Relaxed structures from a DFT study of Ni on Al's site in InAl7N8 (Cm)

They can include metastable forms and reference structures, such as a clean host or a free molecule. Learned potentials proposed many of the starting structures, and made any amorphous part.

A periodic cell (Al27In4N32Ni, net moment 3 μB), relaxed in DD-RSH-CAM:
64
Lattice="-5.0701 6.3149 5.4776 5.0701 6.3149 -5.4776 -5.1002 6.3149 -5.4806" pbc="T T T"
Al -0.035 11.027 -8.206
N -0.735 9.471 -7.437
Al -2.625 9.468 -7.306
Ni -2.521 12.63 -7.306
N -0.563 12.63 -7.29
Al -2.625 15.793 -7.306
N -2.988 6.316 -5.472
N 1.915 6.315 -5.453
N -3.17 9.471 -5.451
In -0.008 9.472 -5.487
N 2.101 9.476 -5.474
N -3.17 15.789 -5.451
Al -0.041 6.315 -5.44
Al -5.126 9.475 -5.442
N -2.989 12.63 -5.441
Al -0.034 12.63 -5.429
Al -5.126 15.786 -5.442
N -0.674 7.787 -4.472
Al -2.55 7.89 -4.526
Al 2.536 7.899 -4.529
N -5.755 8.003 -4.47
N -5.755 10.945 -4.47
Al -2.546 11.047 -4.519
N -0.667 11.156 -4.465
Al -2.545 14.214 -4.519
N -5.755 14.316 -4.47
N -5.755 17.258 -4.47
N -3.189 4.717 -2.716
N 1.88 4.724 -2.733
Al -0.031 4.753 -2.728
Al -5.105 7.919 -2.729
N -3.189 7.914 -2.716
Al -0.031 7.878 -2.728
N 1.88 7.908 -2.733
Al -5.107 11.034 -2.727
N -3.19 11.032 -2.713
Al -0.021 11.071 -2.722
Al -5.107 14.227 -2.727
N -3.19 14.229 -2.713
N -0.722 6.315 -1.96
N -5.805 9.475 -1.96
N -0.721 12.63 -1.958
Al -2.506 3.158 -1.824
N -0.588 3.156 -1.816
Al -2.614 6.315 -1.828
Al -2.506 9.473 -1.824
N -0.588 9.475 -1.816
Al -7.591 12.63 -1.825
N -5.67 12.63 -1.819
Al -2.611 12.63 -1.829
N -3.15 6.316 0.031
In 0.004 6.316 -0.01
In -5.077 9.473 -0.009
N -2.969 9.47 0.004
Al -2.534 11.047 0.949
Al -2.533 4.734 0.955
N -5.737 7.789 1.013
Al -2.533 7.897 0.955
Al -7.62 11.056 0.952
N -5.744 11.159 1.006
N -3.174 4.758 2.765
Al -5.091 7.875 2.756
N -3.174 7.873 2.765
In -5.066 6.315 5.472

A periodic cell (Al27In4N32Ni, charge -1, net moment 2 μB), relaxed in DD-RSH-CAM with forces of up to 0.11 eV/Å left:
64
Lattice="-5.0701 6.3149 5.4776 5.0701 6.3149 -5.4776 -5.1002 6.3149 -5.4806" pbc="T T T"
Al -0.026 11.046 -8.194
N -0.737 9.477 -7.438
Al -2.636 9.459 -7.326
Ni -2.528 12.6 -7.322
N -0.454 12.634 -7.281
Al -2.632 15.785 -7.316
N -2.999 6.319 -5.473
N 1.916 6.314 -5.451
In 5.063 6.318 -5.479
N -3.172 9.479 -5.455
In -0.009 9.478 -5.487
N 2.098 9.492 -5.48
In -5.081 12.634 -5.494
Al -0.038 6.317 -5.439
Al -5.128 9.478 -5.437
Al -0.03 12.635 -5.443
Al -5.126 15.787 -5.439
N -3.173 15.791 -5.449
N -3.008 12.643 -5.338
N -0.68 7.788 -4.482
Al -2.55 7.898 -4.535
Al 2.526 7.916 -4.515
N -5.755 8.006 -4.464
N -5.756 10.946 -4.466
Al -2.551 11.067 -4.505
N -0.662 11.159 -4.461
Al -2.55 14.208 -4.505
N -5.759 14.32 -4.466
N -5.755 17.257 -4.465
N 1.828 4.606 -2.814
N 1.846 7.993 -2.78
N -3.169 4.71 -2.727
Al -0.032 4.738 -2.742
Al -5.099 7.904 -2.714
N -3.17 7.923 -2.732
Al -0.018 7.888 -2.736
Al -5.106 11.03 -2.726
N -3.191 11.025 -2.694
Al -0.018 11.072 -2.72
Al -5.107 14.235 -2.726
N -3.192 14.242 -2.692
N -0.718 6.314 -1.967
N -5.804 9.474 -1.96
N -0.725 12.631 -1.957
N -0.595 3.147 -1.808
Al -2.505 3.162 -1.82
Al -2.624 6.317 -1.829
Al -2.501 9.469 -1.829
N -0.592 9.483 -1.81
Al -7.589 12.626 -1.822
N -5.667 12.632 -1.818
Al -2.616 12.634 -1.826
N -3.132 6.315 0.041
N -2.969 9.45 -0.016
In -5.077 9.473 -0.009
Al -2.543 11.023 0.946
Al -7.625 11.055 0.943
Al -2.53 4.739 0.961
N -5.732 7.794 1.019
Al -2.531 7.893 0.958
N -5.757 11.161 0.992
N -3.172 4.77 2.772
N -3.174 7.849 2.769
Al -5.089 7.875 2.758

A periodic cell (Al27In4N32Ni, charge -2, net moment 1 μB), relaxed in DD-RSH-CAM with forces of up to 0.16 eV/Å left:
64
Lattice="-5.0701 6.3149 5.4776 5.0701 6.3149 -5.4776 -5.1002 6.3149 -5.4806" pbc="T T T"
Al -0.027 11.038 -8.175
N -0.723 9.455 -7.43
Al -2.626 9.495 -7.312
N -0.335 12.622 -7.259
Al -2.641 15.757 -7.325
Ni -2.418 12.33 -7.221
N -3.01 6.308 -5.469
N 1.914 6.307 -5.459
In 5.051 6.309 -5.468
In 0.004 9.464 -5.475
N 2.111 9.493 -5.488
In -5.05 12.628 -5.519
Al -0.037 6.31 -5.441
Al -5.129 9.467 -5.433
N -3.178 9.46 -5.442
Al -0.024 12.621 -5.43
Al -5.124 15.779 -5.434
N -3.173 15.784 -5.445
N -3.01 12.631 -5.254
N -0.698 7.774 -4.492
Al -2.561 7.885 -4.528
Al 2.519 7.909 -4.497
N -5.756 7.999 -4.458
N -5.747 10.942 -4.467
Al -2.537 11.054 -4.509
Al -2.54 14.199 -4.501
N -5.748 14.308 -4.465
N -5.753 17.247 -4.454
N -0.645 11.141 -4.439
N 1.787 4.551 -2.851
N 1.791 8.069 -2.839
N -3.164 4.688 -2.734
Al -0.039 4.738 -2.747
Al -5.112 7.887 -2.701
N -3.171 7.925 -2.729
Al -0.018 7.88 -2.742
Al -5.1 11.018 -2.726
N -3.188 11.008 -2.685
Al -0.004 11.059 -2.702
Al -5.097 14.221 -2.725
N -3.186 14.238 -2.682
N -0.745 6.309 -1.97
N -5.804 9.467 -1.954
N -0.722 12.625 -1.952
N -0.599 3.139 -1.802
Al -2.501 3.156 -1.818
Al -2.659 6.307 -1.822
Al -2.503 9.46 -1.82
N -0.603 9.48 -1.796
Al -7.591 12.627 -1.816
N -5.668 12.621 -1.818
Al -2.616 12.622 -1.831
N -2.962 9.44 -0.009
In -5.067 9.465 -0.006
N -3.116 6.31 0.067
Al -7.628 11.045 0.943
Al -2.52 4.732 0.973
N -5.717 7.79 1.033
Al -2.52 7.887 0.974
Al -2.546 11.025 0.958
N -5.766 11.155 0.98
N -3.161 4.776 2.786
Al -5.072 7.873 2.771
N -3.159 7.852 2.787

A periodic cell (Al27In4N32Ni, charge -3), relaxed in DD-RSH-CAM with forces of up to 0.16 eV/Å left:
64
Lattice="-5.0701 6.3149 5.4776 5.0701 6.3149 -5.4776 -5.1002 6.3149 -5.4806" pbc="T T T"
Al -0.044 11.004 -8.187
Ni -2.139 13.118 -7.615
N -0.738 9.436 -7.434
Al -2.644 9.475 -7.331
Al -2.624 15.722 -7.308
N -0.307 12.539 -7.224
In 0.009 9.446 -5.479
N -3.165 9.477 -5.463
N 2.112 9.46 -5.462
Al -0.05 6.307 -5.448
Al -0.041 12.601 -5.41
N -3.192 15.78 -5.442
N -2.993 12.624 -5.283
N -5.695 8.049 -4.551
N -0.738 7.768 -4.505
Al -2.603 7.887 -4.537
N -5.743 10.966 -4.494
Al -2.54 11.06 -4.52
Al -2.543 14.185 -4.519
N -5.755 14.288 -4.481
N -5.756 17.227 -4.468
Al 2.578 7.837 -4.427
N -0.652 11.117 -4.434
N 1.755 4.504 -2.845
Al -0.044 4.73 -2.76
N 1.692 8.058 -2.81
Al -5.091 11.043 -2.752
N -3.181 4.661 -2.733
Al -5.24 7.868 -2.722
N -3.217 7.921 -2.74
Al -0.108 7.866 -2.745
N -3.187 11.011 -2.697
Al -0.012 11.04 -2.704
Al -5.104 14.215 -2.741
N -3.192 14.228 -2.686
N -0.8 6.29 -1.982
N -5.792 9.53 -1.963
N -0.723 12.613 -1.959
Al -2.509 3.14 -1.804
N -0.616 3.138 -1.82
Al -2.734 6.302 -1.824
Al -2.542 9.45 -1.826
N -0.641 9.475 -1.804
Al -7.595 12.602 -1.817
N -5.673 12.628 -1.829
Al -2.618 12.617 -1.831
In 0.087 6.317 -0.095
Al -0.005 3.19 0.004
N -2.971 9.434 -0.01
Al -0.047 9.448 0.032
In -5.073 9.463 -0.013
N -8.095 12.609 0.003
N -3.172 12.61 0.007
In -0.033 12.616 0.01
N -3.137 6.295 0.079
Al -7.643 11.035 0.948
Al -2.52 4.717 0.968
N -5.72 7.787 1.035
Al -2.531 7.876 0.964
Al -2.556 11.039 1.004
N -5.784 11.155 0.969
N -3.165 4.749 2.787
N -3.166 7.822 2.786
Al -5.08 7.871 2.77

A periodic cell (Al27In4N32Ni, charge -3), relaxed in DD-RSH-CAM:
64
Lattice="-5.0701 6.3149 5.4776 5.0701 6.3149 -5.4776 -5.1002 6.3149 -5.4806" pbc="T T T"
Al -0.032 11.02 -8.187
Ni -2.297 12.797 -7.531
N -0.737 9.45 -7.43
Al -2.644 9.481 -7.327
Al -2.646 15.753 -7.326
N -0.222 12.576 -7.221
Al -0.067 6.306 -5.463
In 0.022 9.445 -5.472
Al -5.112 9.496 -5.466
N -3.166 9.48 -5.464
N 2.12 9.455 -5.472
N -3.175 15.77 -5.464
In 5.021 6.305 -5.445
N -2.971 12.629 -5.361
Al -0.003 12.609 -5.402
N -0.742 7.768 -4.512
Al -2.602 7.891 -4.538
N -5.707 8.052 -4.499
N -5.742 10.958 -4.488
Al -2.541 11.065 -4.537
Al -2.54 14.184 -4.533
N -5.745 14.286 -4.483
N -5.723 17.203 -4.47
Al 2.559 7.803 -4.429
N -0.653 11.128 -4.442
N 1.745 4.529 -2.817
Al -0.062 4.733 -2.755
Al -0.103 7.882 -2.754
N 1.692 8.11 -2.832
N -3.168 4.66 -2.74
Al -5.167 7.858 -2.71
N -3.193 7.937 -2.733
Al -5.11 11.021 -2.744
N -3.201 11.016 -2.715
Al -0.018 11.048 -2.704
Al -5.112 14.216 -2.74
N -3.199 14.224 -2.708
N -0.796 6.301 -1.982
N -5.81 9.473 -1.957
N -0.732 12.619 -1.95
Al -2.511 3.135 -1.813
N -0.62 3.131 -1.813
Al -2.734 6.303 -1.821
Al -2.532 9.47 -1.815
N -0.639 9.484 -1.801
Al -7.61 12.618 -1.82
N -5.694 12.619 -1.838
Al -2.632 12.618 -1.843
In 0.08 6.309 -0.087
Al -0.028 9.441 0.026
In -5.05 9.474 -0.003
N -2.954 9.47 0.008
N -8.103 12.615 0.003
N -3.214 12.619 -0.034
N -3.113 6.305 0.091
Al -7.65 11.032 0.937
Al -2.517 4.714 0.966
N -5.718 7.788 1.028
Al -2.519 7.895 0.967
Al -2.524 11.117 1.039
N -5.791 11.155 0.968
N -3.172 4.77 2.782
N -3.171 7.839 2.782
Al -5.084 7.873 2.768

A periodic cell (Al27In4N32Ni, charge +1, net moment 4 μB), relaxed in DD-RSH-CAM:
64
Lattice="-5.0701 6.3149 5.4776 5.0701 6.3149 -5.4776 -5.1002 6.3149 -5.4806" pbc="T T T"
Al -0.034 11.026 -8.212
N -0.735 9.473 -7.438
Ni -2.528 12.63 -7.368
Al -2.62 9.462 -7.306
N -0.57 12.63 -7.289
Al -2.62 15.799 -7.307
N -2.983 6.316 -5.479
N 1.917 6.316 -5.453
N -3.17 9.464 -5.453
In -0.009 9.474 -5.489
N 2.102 9.485 -5.467
N -3.17 15.797 -5.453
Al -0.037 6.316 -5.44
Al -5.118 9.453 -5.448
N -2.941 12.63 -5.416
Al -0.024 12.63 -5.44
Al -5.118 15.807 -5.448
N -0.672 7.788 -4.474
Al -2.549 7.88 -4.529
Al 2.539 7.9 -4.54
N -5.756 7.999 -4.472
N -5.729 10.933 -4.467
Al -2.561 10.983 -4.479
N -0.69 11.166 -4.477
N -5.729 14.328 -4.467
Al -2.561 14.278 -4.479
N -5.756 17.262 -4.473
N -3.185 4.72 -2.718
Al -0.028 4.741 -2.738
N 1.883 4.723 -2.737
Al -5.104 7.919 -2.734
N -3.185 7.911 -2.718
Al -0.028 7.89 -2.738
N 1.883 7.908 -2.737
Al -5.103 11.031 -2.708
N -3.191 11.024 -2.697
Al -0.032 11.075 -2.721
Al -5.103 14.23 -2.708
N -3.191 14.237 -2.697
N -0.7 6.316 -1.967
N -5.805 9.472 -1.96
N -0.72 12.63 -1.957
Al -2.504 3.169 -1.816
N -0.586 3.158 -1.816
Al -2.623 6.316 -1.841
Al -2.504 9.462 -1.816
N -0.585 9.474 -1.816
Al -7.589 12.63 -1.828
N -5.667 12.63 -1.821
Al -2.606 12.63 -1.823
N -3.131 6.315 0.03
In -0.105 6.315 -0.003
In -5.079 9.472 -0.011
N -2.968 9.461 0.01
In -10.16 12.63 -0.009
Al -2.531 11.046 0.938
Al -7.619 11.066 0.948
Al -2.539 4.725 0.964
N -5.76 7.78 1
Al -2.539 7.906 0.964
N -5.742 11.158 1.004
N -3.179 4.758 2.757
Al -5.102 7.871 2.757
N -3.179 7.874 2.757
